formula, symmetry, method, remark, ΔH_mix relative to Rb3Na2I5 (Immm) and Rb3Cu2I5 (Immm) [meV per atom]
Rb3NaCuI5, No. 44, r2SCAN+rVV10, doubtful: the cell and its end members may not have kept one structure, 24.16